formula & space group & functional & result & measured \\
\hline
LiCuS & Cmcm & r²SCAN & volumetric mass density 2.84 g/cm3; cohesion energy 3.62 eV/atom & - \\
calcium manganese oxide (Ca$_{2}$Mn$_{3}$O$_{8}$) & #166 & r²SCAN & volumetric mass density 4.12 g/cm3; energy relative to competing phases 38 meV/atom; cohesion energy 5.30 eV/atom & - \\
Na2MnO3 & C2/m & r²SCAN+U & volumetric mass density 4.00 g/cm3; energy relative to competing phases -76 meV/atom & - \\
Cs$_{2}$P$_{4}$S$_{11}$ & #5 & r²SCAN+rVV10 & volumetric mass density 2.75 g/cm3; cohesion energy 3.50 eV/atom & - \\
CrCs$_{4}$I$_{2}$P$_{2}$ & #10 & r²SCAN+rVV10 & volumetric mass density 4.00 g/cm3; energy relative to competing phases 109 meV/atom; cohesion energy 2.86 eV/atom & - \\
1T'''-molybdenum disulfide & - & r²SCAN+rVV10 & volumetric mass density 4.82 g/cm3; energy relative to competing phases 191 meV/atom; cohesion energy 4.85 eV/atom & MoS2 (P63/mmc): cohesive energy 5.18 eV per atom; MoS2 (molybdenite, P63/mmc): density 4.998 g/cm³ (299 K) \\
intermetallic TmMgIn & #189 & PBE & volumetric mass density 6.84 g/cm3; energy relative to competing phases -74 meV/atom; electronic DOS g(E$_{F}$) 0.16 per eV per atom & - \\
Cd3Zn2Al2Te8 & F222 & r²SCAN & volumetric mass density 5.30 g/cm3; cohesion energy 2.65 eV/atom & - \\